chromium niobium oxide (CrNbO4) [I41md] / a test of r2SCAN's magnetic order (no splitting calculated) / mean altermagnetic splitting in HSE06: 0.000 eV
cesium aluminum vanadium fluoride (CsAlVF6) [Imma] / r2SCAN+U (remark: the magnetic order is undecided) / largest atomic moment: 2.27 μB / magnetisation: 0.26 T / lead of parallel spins over the best other order: 0.0 meV per magnetic atom